Within TM, MnFeSn4 (space group I422, #97) is found to have a calculated Eg of 0.00 eV.
Within r2SCAN meta-GGA, a freestanding sheet of CoTeS (space group P3m1, #156) (1 layer) (remark: doubtful: it includes the strain energy of another functional's geometry) is found to have a formation energy from the elements of -0.19 eV/atom.
The (100) surface of Ti2Pt (space group I4/mmm) (6.3 Å film) was studied in EAM (force field), where its surface energy γ equals 1.80 J m⁻².
Within HSE06 hybrid DFT, Cs5F4Cl (space group C2/m, #12) is found to have a calculated Eg of 6.46 eV.